First-principles data

Ca2MgBiSb (Cmc21, orthorhombic), for T = 300 K by r2SCAN+rVV10 → cubic forces at classical thermal displacements percent of harmonic 18, four phonon percent of heat carrying phonons scattering 18, tunnelling percent of conductivity 9